Simulation summary

Compound	Symmetry	Case	Theory	Atomic spin population (Voronoi partitioning) [electrons]	Site-projected net spin of s character (PAW sphere) [electrons]	Site-projected net spin of p character (PAW sphere) [electrons]	Atomic d spin population ρ_d (PAW sphere) [electrons]
diamond cubic Si	Fd-3m	C on Si's site next to interstitial Cr, charge 0, spin 2, about Cs symmetry, nucleus: Si with 1 C at 1.91 Å and 3 Si at 2.37 to 2.42 Å, 3.8 Å from the atom with the most spin	HSE	0.017	0.003	0.004	0.001